Calculations on a Si dangling bond (backed by two O and one Si) with added CH3 near the interface of SiO2 on Si(110) (1.4 Å into the amorphous SiO2 from interface 1) with HSE06 (remark: one site in one model; the site was built around H, so may be tight; a lower structure may be missing; not checked against measurements) yield a passivation reaction energy (negative if exothermic) exchanging atoms with graphite and H2 molecules (Fermi level at mid-gap of Si) of -2.02 eV and a reaction energy for passivation by CH4 with release of 1/2 H2 (EF at Si mid-gap, negative = exothermic) of -0.65 eV. With r2SCAN, we obtain for a Si dangling bond (backed by three O) with added CH3 near the interface of SiO2 on Si0.75Ge0.25(110) strained to Si (4.3 Å from interface 2 on the amorphous SiO2 side) (remark: one site in one model; the site was built around H, so may be tight; a lower structure may be missing; not checked against measurements) a passivation reaction energy (negative if exothermic) exchanging atoms with graphite and H2 molecules (Fermi level at mid-gap of Si0.75Ge0.25) of -2.83 eV and a ΔEr of passivation by CH4 releasing 1/2 H2 (ΔEr < 0 exothermic), EF = midgap of Si0.75Ge0.25 of -1.59 eV.